Simulation summary

## Pt$_2$S$_2$Se$_4$Zr (Cm), ultrathin sheet, 1L
sX-LDA results
remark: doubtful
electron affinity (EA): 5.0 eV

## Al$_2$CoHf$_2$Ir$_2$Ni (P$\bar{4}$m2), Au atom occupying an Ir lattice site (AuIr) (site 1 of 2), site fraction 1/8
PBEsol+DMFT results
largest persistent d-electron local moment in the paramagnet: 0.797 Bohr magnetons
largest instantaneous d-shell magnetic moment: 1.542 Bohr magnetons